First-principles data

At the DFT (PBEsol) level, lithium peroxide (LiO) (space group #187) (strained +3% in shear between [0001] and [11-20]) shows an energy relative to the unstrained cell of 0.255 meV/atom and a shear stress of 0.327 GPa.
At the SevenNet-0 (machine-learned potential) level, Ca2ZnCd3Ga2Al2 (space group #5) (strained +2.25% in shear between [001] and [010]) shows an energy relative to the unstrained cell of 0.407 meV/atom and a shear stress of 0.264 GPa.